Task: estimate the PBEsol on r²SCAN geometries result for Be on Zn's site at the intrinsic stacking fault on (111) in ZnSe in F-43m (charge 0) (remark: not checked against measurements).
Answer: E_seg at the site nearest the fault plane, negative for binding 0.013 eV and segregation energy at the lowest-energy site near the fault (negative = bound) -0.003 eV

Task: estimate the r2SCAN result for an In atom (with a share of the trapped electrons; neighbours O at 2.21, 2.31 and 2.37 Å; nearest metal In at 3.52 Å; 2.91 Å from the defect) at interstitial H (charge -1; as a hydroxyl; nearest metals Ga at 2.4 Å, Zn at 2.7 Å, In at 2.7 Å, In at 2.9 Å and Ga at 2.9 Å) in reduced-density amorphous InGaZnO4 (ρ = 4.75 g cm⁻³) (remark: such values missed their lab check, which had only other elements; a learned potential made the glass; it may ionize in a larger cell; metals trap two of the electrons, and in HSE06 such forms are almost never as stable as charge +1; the sign means little, as η is near 1).
Answer: ¹¹⁵In NQCC (C_Q) 188 MHz and electric-field-gradient (EFG) asymmetry η 0.99

Task: estimate the PBEsol on HSE06 geometries result for Ti on Zr's site in monoclinic ZrO2 in P21/c (charge +2, spin 1, about C1 symmetry, nucleus: Ti with 7 O at 1.89 to 2.17 Å, part of the defect, 2.11 Å from the atom with the most spin) (remark: a lower, rearranged state exists).
Answer: ∫(ρ↑ − ρ↓) dV over the atom's Voronoi cell -0.046 electrons

Q: What does r2SCAN give for Hf0.5Zr0.5O2 (polar orthorhombic Pca2₁) doped with Yb on 18.8% of the cation sublattice and charge-balanced by vacancies on 4.69% of O sites (no applied stress, one SQS realization with cell contents Hf13Zr13Yb6O61) (remark: not checked against measurements; the polar phase is strongly distorted)?
A: The cell length a is 5.256 Å, the unit-cell dimension along the b axis is 5.095 Å and the c-axis lattice constant is 5.138 Å.

Q: What does PBEsol ΔSCF on r²SCAN+rVV10 geometries give for a surface Ru atom (bonded to O and 9 Ru, and to F of the adsorbate; 1.1 Å below the adsorbate-free surface's top heavy atom; one of 2 alike) beside reacted hexafluorobutadiene (split into F (on Ru) and C4F5 (on O and Ru)) on Ru(0001), with a quarter layer of O in hcp hollows (2×2) (coverage 0.99 per nm²) (remark: its lab check passed, but had no case like this; other products may be lower)?
A: The Ru 3d5/2 binding energy (referenced to the Fermi level, calibrated to one measured line) is 280.22 eV and the Ru 3d5/2 chemical shift referenced to the substrate's own Ru 3d5/2 line is 0.23 eV.

Task: estimate the r2SCAN result for a Ga atom (bonded to 5 O; 3.93 Å from the defect) at an O vacancy holding one H (charge +1; as H on metal; the missing O was bonded to 2 In, 1 Ga and 1 Zn; nearest metals Ga at 1.7 Å, In at 2.1 Å, In at 2.6 Å, Zn at 2.6 Å and Ga at 3.7 Å) in amorphous In-Ga-Zn oxide (In:Ga:Zn = 1:3:2) (remark: not checked against measurements; a learned potential made the glass; without the cell's charged background, about 0.2 eV higher per unit of positive charge; with the core hole its sign may differ).
Answer: initial-state Ga 1s core-level binding energy shift relative to the Ga average in the defect-free film -0.46 eV and initial-state ΔBE(Ga 1s) vs. the same atom without the defect 0.07 eV

Q: What does transition-state theory on r²SCAN+rVV10 give for bis(tert-butylimido)bis(dimethylamido)molybdenum adsorbed on a full inhibitor layer of acetylacetone (enol) (bound by Hacac → C5H7O2* + ½ H2; 3.3 per nm²) on Mo (110), bare (surface cell area 1.54 nm²) (remark: not checked against measurements; with estimated vibrations)?
A: The log10[k_des,mol (s⁻¹)] at 150 °C is 11.7.

Q: What does r2SCAN give for a Si DB (SiO2≡Si•) near the SiO2/strained Si0.75Ge0.25(110) interface (Si0.75Ge0.25 lattice-matched to Si) (1.4 Å into the amorphous SiO2 from interface 1, total charge 0, reaction: Si-H + H′2 → Si-H′ + HH′) (remark: one path at one site in one model; the same calculation in HSE06 missed its lab check)?
A: The forward reaction barrier is 1.93 eV, the ETS − EFS is 2.37 eV and the reaction energy ΔEr (EFS − EIS) is -0.44 eV.

Q: What does PBE0-D3(BJ)/SMD//B3LYP-D4 with no outer waters give for the aqueous conversion of [CoCl(H2O)5]²⁺ (octahedral, singlet) to [CoCl(H2O)5]²⁺ (octahedral, quintet) (remark: not checked against measurements)?
A: The standard Gibbs energy difference (products − reactants) at 25 °C is -6.9 kJ/mol.

Task: estimate the ωB97X-D3(BJ) result for the gas-phase reaction MoO2Br2 + Si(OH)(OSiH3)3 → MoO2(OSi(OSiH3)3)Br + HBr (second reactant: a molecular model of a lone silanol; surface modeled: silica).
Answer: Mo-O bond length in the first product (bond formed by the reaction) 1.86 Å, first-product Mayer bond order for the newly created Mo–O bond 0.90, q_Mo (Hirshfeld, product 1) 0.93 e, r_H–Br (new bond in product 2) 1.42 Å and MBO of the newly formed H–Br bond in product 2 0.99

Task: estimate the r²SCAN + SOC + Boltzmann transport with a constant mean free path result for tetragonal CrTa2B2 in P4/mbm, tetragonal (r2SCAN-relaxed structure) (remark: the same calculation in r2SCAN missed its lab check).
Answer: apparent Hall density at T = 295 K based on the magnitude of the average RH 1.25 ×10²² cm⁻³ and Hall mobility μH at 295 K per nanometer of mean free path 1.58 cm²/Vs

Q: What does rev-vdW-DF2 give for the band of the antisymmetric C-H stretch of CH3 bonded to Si (2 modes per cell) at the reacting site after the step SiH3CH3(g) → SiH2CH3* + H* (at neighbouring atoms of two dimers in one row (bare Si and bare Ge)) on bare silicon (001) surface with a 2×1 reconstruction (2.4 nm² surface cell) (remark: the product may have lower forms)?
A: The intensity-weighted band center in the harmonic approximation is 3008 cm⁻¹.

Task: estimate the HSE06-D3(BJ)//r²SCAN+rVV10 result for a neutral P atom on As's site in bare (001) face of GaAs with the β-type centered (4×4) reconstruction (1.28 nm² supercell) (remark: r2SCAN+rVV10 missed its lab check).
Answer: segregation energy from the eighth atomic layer to the top atomic layer (negative if favourable) 0.38 eV, segregation energy from the eighth atomic layer to the second atomic layer (a fourfold site next to two anions) (negative if favourable) 0.09 eV, segregation energy from the eighth atomic layer to the second atomic layer (a threefold site next to one anion) (negative if favourable) 0.24 eV, segregation energy from the eighth atomic layer to the fourth atomic layer (negative if favourable) -0.10 eV and segregation energy from the eighth atomic layer to the sixth atomic layer (negative if favourable) 0.01 eV

Task: estimate the r2SCAN result for an O atom (bonded to 3 In and 1 Ga; 2.90 Å from the defect) at an O vacancy holding one H (charge -1; as H on metal; the missing O was bonded to 3 In and 1 Zn; nearest metals Ga at 1.6 Å, In at 1.7 Å, In at 2.4 Å, Zn at 3.0 Å and In at 3.6 Å) in a-InGaZnO (In:Ga:Zn = 2:1:1) (remark: such values missed their lab check; a learned potential made the glass; metals trap two of the electrons, and in HSE06 such forms are almost never as stable as charge +1).
Answer: ¹⁷O NMR quadrupolar coupling parameter C_Q 2.54 MHz and electric-field-gradient (EFG) asymmetry η 0.49

Q: What does one-shot HSE06 on r²SCAN+rVV10 orbitals and geometries give for a free-standing (111) film of 5 cation layers cut from monoclinic (P21/c) Hf0.5Zr0.5O2 (Hf and Zr in alternate planes, with 4 H2O taken up on each face per 49 Å² cell) (remark: the same calculation in r2SCAN+rVV10 missed its lab check)?
A: The surface energy σ (mean of both faces, relative to the crystal and free H2O at 0 K) is -0.07 J m⁻² and the reaction energy per H2O taken up by the bare film (negative if exothermic) is -1.041 eV.

Task: estimate the PBEsol on rescaled r²SCAN geometries result for a free-standing 0.63 nm thick (110) film of cubic AlRh in Pm-3m, cubic (3 atomic planes, ordered array of 8 Cl adatoms per nm² on the upper surface, at 300 K, current flow in the [001] direction) (remark: not checked against measurements; the adsorbed atoms are so close that they probably repel and overlap).
Answer: ballistic-limit G/W (chemical potential shift Δμ = -0.2 eV) 5.39 G₀/nm, ballistic-limit G/W (chemical potential shift Δμ = -0.1 eV) 5.70 G₀/nm, ballistic-limit G/W (chemical potential shift Δμ = +0.1 eV) 6.18 G₀/nm and ballistic-limit G/W (chemical potential shift Δμ = +0.2 eV) 5.84 G₀/nm

Q: What does transition-state theory on optB88-vdW//r²SCAN+rVV10 give for the reaction O-H* + HfCl4 → O-HfCl3* + HCl at a full inhibitor layer of CF3COOH (bound by CF3COOH + OH* → C2O2F3* + H2O; 3.4 per nm²), less one molecule per cell, on amorphous SiO2 with 4.1 OH per nm² (1.45 nm² cell, gas at 10 Pa) (remark: not checked against measurements; one patch of a glass that a learned potential made; the slab has a lower form; with estimated vibrations)?
A: The log10 of the net rate per site in s⁻¹ at 150 °C, ignoring competing reactions is 4.0, the log10 of the net rate per site in s⁻¹ at 250 °C, ignoring competing reactions is 3.4 and the log10 of the net rate per site in s⁻¹ at 350 °C, ignoring competing reactions is 2.8.

Q: What does a collision-limit estimate on ωB97M(2)//PBE0-D3(BJ) give for the gas-phase reaction Ti(NH2)(OMe)3 → Ti(OMe)3 + NH2 (remark: not checked against measurements)?
A: The common logarithm of an upper bound on the high-pressure-limit rate constant in s⁻¹ at 200 °C is -17.4, the common logarithm of an upper bound on the high-pressure-limit rate constant in s⁻¹ at 300 °C is -10.9 and the common logarithm of an upper bound on the high-pressure-limit rate constant in s⁻¹ at 400 °C is -6.4.

Task: estimate the transition-state theory on r²SCAN+rVV10 result for the reaction Mg (adatom) + In (top layer) → Mg (top layer) + In (adatom) (an adatom's exchange into the top layer) on clean (11-20) face of InN (1.40 nm² supercell) (remark: not checked against measurements).
Answer: log10 k (k in s⁻¹) at 400 °C 9.2, log10 k (k in s⁻¹) at 550 °C 9.8 and log10 k (k in s⁻¹) at 700 °C 10.2

Q: What does r2SCAN give for oxygen interstitial migration in 4H-SiC in P6_3mc, hexagonal (path: the lowest for long-range travel within one plane, charge 0) (remark: not checked against measurements)?
A: The migration energy is 2.88 eV.

Q: What does DD-PBE0 give for the F-for-O substitution in amorphous In-Ga oxide with 2 In to every 1 Ga (on a host O site, original nearest neighbours Ga (1.86 Å), Ga (1.94 Å) and In (2.26 Å)) (remark: a learned potential made the glass; not checked against measurements; one site in one model)?
A: The reaction energy for filling the oxygen vacancy with ½F2 (charge state 0 → +1, Fermi level at the CBM, negative if favorable) is -4.90 eV and the reaction energy for filling the oxygen vacancy with ½F2 (charge state +2 → +1, Fermi level at the CBM, negative if favorable) is -3.92 eV.

Task: estimate the PBE0-D3(BJ) result for the gas-phase reaction MoF(OH)4 → Mo(OH)4 + F.
Answer: bond strength as the dissociation enthalpy at T = 298 K 440.9 kJ/mol and molar reaction entropy Δ_rS_m at 298 K and 1 bar 156 J/(mol K)

Task: estimate the PBEsol result for HfO2 (polar orthorhombic, No. 29) doped with Ta on 12.5% of cation sites and N on 6.25% of anion sites (0 GPa, Hf28Ta4O60N4 quasirandom supercell, single configuration, single domain, 1-axis on the long axis, 3-axis on the polarization vector as defined from cubic fluorite) (remark: not checked against measurements).
Answer: piezo coefficient d33 -1.2 pm/V, piezo coefficient d31 -3.3 pm/V, piezo coefficient d32 -1.9 pm/V, piezo coefficient d15 -3.4 pm/V, piezo coefficient d24 8.0 pm/V and substrate-clamped piezoelectric response d33,f along c -2.80 pm/V

Q: What does PBE0-D3(BJ)/SMD//B3LYP-D4 give for Si-O bond breaking by HF(aq) in SiO2 modeled as a Si(OSiH3)F2-OSiH3 cluster (no further explicit waters, etchant at 1 mol/L, an alternative to the lowest path found, associative path) (remark: this method missed its lab check)?
A: The largest free energy barrier at 25 °C measured from the reactants or any preceding minimum is 109.6 kJ/mol.